compound, system, method, remark, transition level above valence band of monolayer WSe2 (0/-2) [eV]
Se vacancy with added O near the interface of amorphous HfO2 on monolayer WSe2, at a depth of 1.6 Å in single-layer WSe2 from interface 1, r²SCAN+rVV10, one site in one model; one charge is only metastable; the same calculation in HSE06 missed its lab check, 1.75